DFT results

r2SCAN with HSE06 band edges run on Zn4SeS3 in R3m, Gd substitutional on Zn, 3a site at (0, 0, 0.75) (remark: 4f levels left out) finished: transition level above valence band (+1/0) = 2.69 eV, transition level below conduction band (+1/0) = 0.03 eV
r2SCAN with HSE06 band edges run on Zn2WO4 in C2/c, Re substitutional on W finished: transition level above valence band (+1/0) = 0.50 eV, transition level above valence band (0/-1) = 0.90 eV, transition level below conduction band (0/-1) = 0.97 eV, transition level below conduction band (-1/-2) = 0.37 eV
r2SCAN with HSE06 band edges run on Ba2TiO4 in P21/c, interstitial O finished: transition level above valence band (+2/+1) = 0.32 eV
r2SCAN with HSE06 band edges run on YB3O6 in Ibam, Zr substitutional on Y finished: transition level above valence band (0/-1) = 6.84 eV, transition level below conduction band (0/-1) = 0.09 eV
HSE run on BaMgF4 in Cmc21, Fe on Mg's site finished: transition level above valence band (-1/-3) = 8.74 eV, transition level below conduction band (-1/-3) = 0.58 eV
r2SCAN with HSE06 band edges run on R-Nb2O5, O self-interstitial (remark: further charges may be stable) finished: transition level above valence band (+3/0) = 1.00 eV, transition level below conduction band (+3/0) = 2.72 eV
r2SCAN with HSE06 band edges run on Ba7Zr(BO3)6 in R-3, O self-interstitial (remark: further charges may be stable) finished: transition level above valence band (0/-2) = 2.68 eV, transition level below conduction band (0/-2) = 3.06 eV
HSE run on rhombohedral LaAlO3 in R-3c, pair made of a N substitutional on O and a Sr substitutional on La finished: transition level above valence band (+3/+2) = 0.68 eV, transition level below conduction band (+3/+2) = 4.78 eV, transition level above valence band (-1/-2) = 2.18 eV, transition level below conduction band (-1/-2) = 3.29 eV
HSE run on SrB2S4 in P2_1/c, B self-interstitial finished: transition level above valence band (+3/+1) = 0.71 eV, transition level below conduction band (+3/+1) = 3.11 eV, transition level above valence band (-1/-2) = 3.63 eV, transition level below conduction band (-1/-2) = 0.19 eV
HSE run on GeS in P21/m, Al on Ge's site (remark: further charges may be stable; The perfect crystal gains by a distortion that a defect or a carrier set off in another calculation, so it is probably unstable at 0 K, and these numbers are for the undistorted form) finished: transition level above valence band (+1/-1) = 0.24 eV, transition level below conduction band (+1/-1) = 0.23 eV
HSE run on orthorhombic LaTaO4, Ta-on-La antisite (remark: The perfect crystal gains by a distortion that a defect or a carrier set off in another calculation, so it is probably unstable at 0 K, and these numbers are for the undistorted form) finished: transition level above valence band (+2/+1) = 4.51 eV, transition level below conduction band (+2/+1) = 0.45 eV, transition level above valence band (+1/-1) = 4.62 eV, transition level below conduction band (+1/-1) = 0.35 eV
HSE run on Sr3Mg2Cu2As4 in P-3m1, Fe substitutional on Mg finished: transition level above valence band (0/-1) = 0.70 eV, transition level below conduction band (0/-1) = 0.29 eV